Calculations on gaseous P(OH)⁺ (doublet, cation of: hydroxophosphorus) with ωB97X-D3(BJ) yield a ZPE correction of 0.345 eV.
With transition-state theory on r2SCAN+rVV10, we obtain for the reaction BH3(g) → BH2* + H* (dissociative adsorption; BH2 goes to the Sb atom and H to the Si atom) at the two atoms of one dimer (bare Si and bare Sb) on unpassivated, adsorbate-free Si(001) surface, 2×1 (2.36 nm² surface cell) (remark: this method missed its lab check on barriers; a higher saddle may lie on the way; the adsorbed state is at another site) a lg(k/s⁻¹), adsorbed state → TS, at 400 °C of 1.9, a lg(k/s⁻¹), adsorbed state → TS, at 600 °C of 4.6, a lg(k/s⁻¹), adsorbed state → TS, at 800 °C of 6.3 and a lg(k/s⁻¹), adsorbed state → TS, at 1000 °C of 7.5.
Calculations on the reaction of SiH₂(NH₂)-NHSiH₃ (H-rich nitride or polysilazane model cluster) with liquid water to break the Si–N bond (extra explicit H2O: 3, medium: pure water, mechanism: associative) with PBE0-D3(BJ)/SMD//B3LYP-D4 (remark: this method missed its lab check) yield a free energy of the pre-reaction complex with respect to the isolated reactants at 25 °C of 11.1 kJ/mol, a Gibbs free energy of the first transition state (Si-O bond formation) relative to the separated reactants at 25 °C of 74.3 kJ/mol, a ΔG for forming the first intermediate, an adduct, from the separate reactants at 25 °C of -14.0 kJ/mol, a ΔG of TS2 vs. separated reactants (H transfer, 25 °C) of 17.2 kJ/mol, a free energy of intermediate 2 (an adduct) with respect to the isolated reactants at 25 °C of 15.5 kJ/mol and a ΔG(INT3, adduct) vs. separated reactants at 25 °C of -1.6 kJ/mol.
Calculations on the reaction N-SiH(NMe2)2* + H → N-SiH(NMe2)(NMeCH2)* + H2 (hydrogen abstraction by a radical; following N-H* + SiH(NMe2)3 → N-SiH(NMe2)2* + HNMe2; the grafted Si is bonded to one NH of the surface) on β-Si₃N₄(0001) terminated with 6.0 NH₂ and 6.0 NH groups per nm² (1.50 nm² surface cell) with transition-state theory on ωB97M-V//r2SCAN+rVV10 with a CCSD(T) cluster correction (remark: not checked against measurements) yield a log10 of the reaction rate per free site in s⁻¹ from the gas at 1 Torr and 100 °C of 2.9, a log10 of the reaction rate per free site in s⁻¹ from the gas at 1 Torr and 200 °C of 3.4, a log10 of the reaction rate per free site in s⁻¹ from the gas at 1 Torr and 300 °C of 3.8 and a log10 of the reaction rate per free site in s⁻¹ from the gas at 1 Torr and 400 °C of 4.0.
Calculations on an adlayer of acac on Ni/Si-terminated NiSi(010) (axes b < a < c) (1.73 nm² cell, acac: acetylacetonate) with rev-vdW-DF2 yield a work function at an adsorbate density of 2.3 nm⁻² of 4.03 eV, a q_Bader per adsorbate (average, 2.3 nm⁻²) of -2.19 e, a work function at an adsorbate density of 2.9 nm⁻² of 3.83 eV, a q_Bader per adsorbate (average, 2.9 nm⁻²) of -1.76 e, a work function at an adsorbate density of 3.5 nm⁻² of 3.98 eV and a q_Bader per adsorbate (average, 3.5 nm⁻²) of -1.58 e.
Calculations on an In atom (bonded to 5 O; 3.10 Å from the defect) at interstitial H (charge -1; as H on metal; nearest metals Zn at 1.8 Å, In at 1.9 Å, Zn at 2.0 Å, Zn at 3.0 Å and In at 3.1 Å) in amorphous In-Zn-O with In:Zn = 1:1 with DFT (r2SCAN) (remark: such values missed their lab check, which had only other elements; a learned potential made the glass; it may ionize in a larger cell; usually not the lowest form at this charge; the sign means little, as η is near 1) yield a ¹¹⁵In NMR quadrupolar coupling parameter C_Q of -179 MHz and an asymmetry ηQ of the quadrupole coupling tensor of 0.98.
Calculations on Cu interstitial in a-Y₂O₃ (in charge state -1, EF = (E_VBM + E_CBM)/2, averaged over the most favourable site per cell) with r2SCAN+rVV10 on r2SCAN geometries (remark: not checked against measurements; a learned potential made the glass; charge or spin leaves the guest in some cells; the glass settled further in some cells) yield an insertion energy relative to bulk Cu of 2.58 eV and a solution energy relative to a free copper atom of -1.55 eV.
Calculations on a Zn atom (bonded to 5 O; 3.36 Å from the defect) at interstitial H (charge -1; as H on metal; nearest metals Ga at 1.5 Å, Ga at 2.3 Å, Zn at 2.5 Å, Zn at 3.0 Å and Ga at 3.1 Å) in amorphous In-Ga-Zn-O (In:Ga:Zn = 1:1:4) with HSE06 on r2SCAN geometries (remark: such values missed their lab check; a learned potential made the glass; usually not the lowest form at this charge) yield an electric quadrupole interaction constant C_Q(⁶⁷Zn) of -19.1 MHz.